Compound & Space group & Case & Theory & Remark & Surface energy [J m-2] \\
\hline
GaRu$_{4}$Sc$_{5}$(110) surface & P4/mmm & 9.1 Å thick film & vdW-DF2 & doubtful: it includes the strain energy of another functional's geometry & 1.47 \\